1. Fe4TeS7 in R3: LDA (remark: doubtful: it includes the strain energy of another functional's geometry) formation energy referenced to the Pa-3 phases of FeTe2 and FeS2 93.53 meV/atom